Q: What does optB88-vdW give for FeCo2Sn4 (I4/mmm)?
A: The density of states within about 0.2 eV of the Fermi energy is 0.746 states/eV per atom, the electron spin polarization in an energy window around EF is -15.49 % and the maximum local spin moment is 1.656 μ_B.

Task: estimate the DD-RSH-CAM result for Ag2WS4 (I-42m) (+3% uniaxial strain along [100], other dimensions held).
Answer: calculated Eg 2.5 eV